Calculations on the (10-10) surface plane of scandium indium gallium oxide (ScInGa2O6) in P-3m1, no. 164 (5.7 Å thick film) with GGA-PBE yield an electron affinity χ of 4.44 eV.

Calculations on the ordered ZnSe0.5Te0.5 (11-20) surface in P3m1, no. 156 (4.1 Å thick film) with PBEsol+U yield an electron affinity χ of 3.08 eV.

Calculations on the (001) surface plane of gallium aluminum sulfide (GaAlS3) in C2/m, no. 12 (6.8 Å thick film) with AM05 yield an electron affinity χ of 4.27 eV.

With PBEsol+D3, we obtain for a sheet of 4H-SnS2 in P63mc (2 layers) an electron affinity χ of 5.61 eV. Experimentally, SnS2 (P-3m1) has an electron affinity of 4.24 eV.

With BLYP, we obtain for the (100) surface of HfGeO4 in Cmmm (16.5 Å film) an electron affinity χ of 6.69 eV.

With vdW-DF-C09, we obtain for the ordered Hf0.5Zr0.5O2 (100) surface in I-4m2, no. 119 (8.0 Å thick film) an electron affinity χ of 2.87 eV.

With HSE06@PBE, we obtain for the zinc-blende silicon carbide (110) surface (H-passivated thin film, t = 13.9 Å) an electron affinity χ of 3.08 eV.

With rSCAN, we obtain for the (11-20) surface of HgZnSSe in P3m1 (4.0 Å film) an electron affinity χ of 3.83 eV.

With vdW-DF-cx, we obtain for the (11-20) surface of Ga4AlP5 in R3m (7.7 Å film) an electron affinity χ of 4.14 eV.

Calculations on the ordered Ga0.5Al0.5P0.5As0.5 (11-20) surface in P3m1, no. 156 (5.9 Å thick film) with LDA yield an electron affinity χ of 4.61 eV.

Calculations on a sheet of ordered InBr0.5Cl0.5 with GGA-PBE (remark: doubtful) yield an electron affinity χ of 2.50 eV.

With PW91, we obtain for the Sn4PbS3Te2 (11-20) surface in R3m, no. 160 (8.6 Å thick film) an electron affinity χ of 3.52 eV.

With GGA-PBE, we obtain for the wolframite-type scandium tantalate (001) surface (10.3 Å thick film) an electron affinity χ of 3.40 eV.

Calculations on the (11-20) surface of Cd2Hg2SeTe3 in P3m1 (6.8 Å film) with GGA-PBEsol yield an electron affinity χ of 4.08 eV.

Calculations on the (11-20) surface of 2H-CuInO2 in P63/mmc (6.6 Å film) with GGA-PBEsol yield an electron affinity χ of 4.34 eV.

Calculations on the (001) surface plane of hafnium diselenide (HfSe2) in P2_1/c, no. 14 (13.2 Å thick film) with r²SCAN yield an electron affinity χ of 4.33 eV.